Calculated properties

- SnF₄ (space group I4/mmm, tetragonal), nanosheet, 1 monolayer: HSE06@PBE ionization energy 12.6 eV
- MnPtSeS₃, nanosheet: GGA-PBE (remark: doubtful) ionization energy 6.1 eV
- NbOI₂ (space group C2, monoclinic), nanosheet, 2 layers thick: PBE+D3(BJ) ionization energy 5.2 eV
- 2H-WTe₂, nanosheet, 1 monolayer: DFT-LDA ionization energy 4.9 eV